{"formula": "gaseous CuF(OH)", "case": "name: fluoro(hydroxo)copper", "xc": "B2GP-PLYP-D3(BJ)//ωB97X-D3(BJ)", "remark": "not checked against measurements", "vertical IP [eV]": 11.40}
{"formula": "polar orthorhombic (Pca21) ZrO2 with Dy on 6.25% of the cation sites and compensating vacancies on 1.56% of the O sites", "case": "stress-free, one quasi-random Zr30Dy2O63 cell", "xc": "LDA", "remark": "not checked against measurements", "mean high-frequency relative permittivity": 5.41}
{"formula": "GaMe3 adsorbed on amorphous SiO2 with 4.1 F per nm²", "case": "coverage 0.69 per nm², intact", "xc": "r2SCAN+rVV10", "remark": "one small patch, and a learned potential made the glass; the surface is metastable, as it has a lower form", "energy cost of deforming the surface to its adsorbed geometry [eV]": 0.02, "deformation energy of the adsorbate [eV]": 0.03, "interaction energy between the deformed adsorbate and the deformed surface [eV]": -0.61, "non-local van der Waals contribution to the adsorption energy [eV]": -0.40}
{"formula": "reaction Ru(EtCp)(dmpd)* + O* → Ru(dmpd)* + cyclo[C(CH2CH3)(O)CHCHCHCH]* on Ru(0001)", "case": "dmpd: 2,4-dimethylpentadienyl", "xc": "harmonic transition-state theory on optB88-vdW//rev-vdW-DF2", "remark": "the same calculation in rev-vdW-DF2 missed its lab check on barriers; an adsorbed state has a lower form, perhaps behind a barrier; a lower path, on which other bonds change too, may exist; a lower minimum lies just before the saddle; only an estimate, as no saddle converged", "log10 of the forward reaction rate per site in s⁻¹ at unit coverages and 200 °C": -9.5, "log10 of the forward reaction rate per site in s⁻¹ at unit coverages and 300 °C": -5.4, "log10 of the forward reaction rate per site in s⁻¹ at unit coverages and 400 °C": -2.4}
{"formula": "reaction SiOCH(CH2N(CH3)2)(CH3)* → dmap* + Si* on Ni-terminated δ-Ni2Si(100) (axes b < a < c)", "case": "dmap: 1-dimethylamino-2-propoxide", "xc": "RPBE//rev-vdW-DF2", "remark": "the saddle has no imaginary mode on a rigid slab", "forward barrier E_a,fwd, referenced to the adsorbed reactant [eV]": 1.33}
{"formula": "reaction Ta(N(CH3)2)2* + H* → Ta(N(CH3)2)* + HN(CH3)2* on Si-terminated TaSi2(10-12)", "xc": "r2SCAN+rVV10//rev-vdW-DF2", "remark": "the same calculation in rev-vdW-DF2 missed its lab check", "activation barrier from reactants adsorbed at infinite separation [eV]": 1.38}
{"formula": "gas-phase reaction YI3 → YI2 + I", "xc": "ωB97M(2)//PBE0-D3(BJ)", "remark": "not checked against measurements", "bond strength as the dissociation enthalpy at T = 298 K [kJ mol⁻¹]": 369.0}
{"formula": "clean β-Mo2N(001)", "case": "etch step HBr(g) → Br (on 2 Mo) + H (on 1 N) (HBr splitting its H-Br bond, starting over Mo and N), 1.44 nm² surface cell", "xc": "r2SCAN+rVV10", "remark": "not checked against measurements; r2SCAN+rVV10's magnetism here may be an artefact; the surface is metastable, as it has a lower form", "adsorption energy of the reactant in the initial state, negative when bound [eV]": -0.52, "reaction energy from the separated reactants to the product [eV]": -2.03}